Simulation summary

formula, symmetry, functional, result
Sc₆Ni₂Sn, Immm, r2SCAN, volume-normalised absorption cross-section of a small spherical particle in water over 400–700 nm 17 μm²/μm³; volume-normalised absorption cross-section of a small spherical particle in water over 700–1350 nm 5.4 μm²/μm³
RbAgI₂, Cmcm, HSE06, theoretical bandgap 3.09 eV
AgCdO₂, C2/m, r2SCAN shifted to the HSE06 gap, theoretical absorption onset energy minus bandgap 0.27 eV; direct absorption onset at α = 10 μm⁻¹ 1.01 eV; direct absorption coefficient at 589 nm 44 per μm; theoretical maximum power conversion efficiency of a 0.5 μm thick solar cell from direct absorption 18.8 %
PdCu₅, C2/m, r2SCAN, compression modulus 167 GPa
CsAg₂PS₄, I222, r2SCAN+rVV10, occupied S 3p band center relative to the valence band maximum -3.27 eV
Sc₂TaCo₃, Cmmm, r2SCAN, CIELAB lightness L* 75; a* value -1; yellowness (b*) -4; CIELAB chroma C* 4
Sr2YZrO6, P21/c, r2SCAN, stiffness coefficient c11 204 GPa; stiffness coefficient c12 95.9 GPa; stiffness coefficient c13 85.7 GPa; stiffness coefficient c22 210 GPa; stiffness coefficient c23 81.1 GPa; stiffness coefficient c33 205 GPa
Ni₂RhCu, Cm, r2SCAN, formation enthalpy 0.04 eV/atom
Ba₂RhSn₆, P-3m1, r2SCAN, mean Bader charge on barium atoms 1.20 e; mean Bader charge on rhodium atoms -0.89 e; mean Bader charge on tin atoms -0.25 e
Ba₂HCl₃, Ibam, r2SCAN+SOC, spin-splitting energy ΔE (VB) 0.00 meV; coefficient α of the SOC-induced valence-band spin splitting 0.00 eV Å; conduction-band spin splitting 0.00 meV; spin-splitting coefficient α for conduction electrons 0.00 eV Å
Ag₂RuO₄, Pnma, r2SCAN shifted to the HSE06 gap, long-wavelength index of refraction 2.83; high-frequency dielectric constant 8.01; RI at 589 nm 3.47; birefringence Δn at long wavelengths 0.214; birefringence Δn at 589 nm 0.475; direct absorption onset at α = 1 μm⁻¹ 1.77 eV
Na₅Ni₂(CO₃)₂(PO₄)₂, Pm, r2SCAN+U, net spin moment 0.00 μB/atom
La₂PtCu₃, Fmmm, r2SCAN, stiffness coefficient c11 93.2 GPa; stiffness coefficient c12 60.2 GPa; stiffness coefficient c13 62.0 GPa; stiffness coefficient c22 120 GPa; stiffness coefficient c23 104 GPa; stiffness coefficient c33 124 GPa
Ca₂Pd₄GaGe₃, P-4m2, r2SCAN, closest Pd–Ge contact distance 2.46 angstrom; closest Pd–Ga contact distance 2.54 angstrom; closest Ca–Pd contact distance 3.24 angstrom
ScCo4Sn6, I-42m, r2SCAN, ρλ figure of merit along the worst transport axis 29.3 ×10⁻¹⁶ Ω m²; transport spin polarisation 37 %
6H-perovskite Ba₃TiIr₂O₉, -, r2SCAN, PDOS(E_F) of barium 5d orbitals per eV per atom of Ba 0.037; PDOS(E_F) of titanium 3d orbitals per eV per atom of Ti 0.082; PDOS(E_F) of iridium 5d orbitals per eV per atom of Ir 1.02; PDOS(E_F) of oxygen 2p orbitals per eV per atom of O 0.17
Pb₃Bi₂Po₂S₄, R-3m, r2SCAN+rVV10, 6p-projected electron count per Po site in the occupied bands 4.2; occupied Po 6p band center relative to the valence band maximum -2.16 eV; 3p-projected electron count per S site in the occupied bands 4.7; occupied S 3p band center relative to the valence band maximum -2.66 eV
MgAuAl3, I4mm, r2SCAN, stiffness coefficient c11 115 GPa; stiffness coefficient c12 72.6 GPa; stiffness coefficient c13 38.7 GPa; stiffness coefficient c33 194 GPa; stiffness coefficient c44 37.1 GPa; stiffness coefficient c66 31.5 GPa
HfZr₄N₆, Cmcm, r2SCAN, mean Bader charge on hafnium atoms 2.38 e; mean Bader charge on zirconium atoms 2.18 e; mean Bader charge on nitrogen atoms -1.85 e
Ca₆Ni₂Sn, Immm, r2SCAN, λ at the reflectance dip 540 nm; reflectivity at the bottom of the spectral dip 48 %
Y₅ScN₆, C2/m, r2SCAN shifted to the HSE06 gap, theoretical absorption onset energy minus bandgap 0.51 eV; direct absorption onset at α = 10 μm⁻¹ 1.72 eV; direct absorption coefficient at 589 nm 18 per μm; theoretical maximum power conversion efficiency of a 0.5 μm thick solar cell from direct absorption 18.2 %
NdBiO4, P2/c, r2SCAN shifted to the HSE06 gap, long-wavelength index of refraction 2.23; high-frequency dielectric constant 4.98; RI at 589 nm 2.42; birefringence Δn at long wavelengths 0.072; birefringence Δn at 589 nm 0.058; direct absorption onset at α = 1 μm⁻¹ 2.27 eV
HfCu2Au, Pmmn, r2SCAN, unscreened free-carrier plasma energy ħω_p 4.26 eV; minimum unscreened ħω_p over polarizations 3.60 eV; lowest-energy plasmon 6.53 eV; absorptance averaged over the solar spectrum in the opaque limit 46 %; visible light transmittance of a 10 nm film 26 %; width of the hyperbolic frequency range 0.00 eV
C₁₀H₂I₂O₂S₂, P2₁/c, r2SCAN+SOC, spin-splitting energy ΔE (VB) 0.00 meV; coefficient α of the SOC-induced valence-band spin splitting 0.00 eV Å; conduction-band spin splitting 0.00 meV; spin-splitting coefficient α for conduction electrons 0.00 eV Å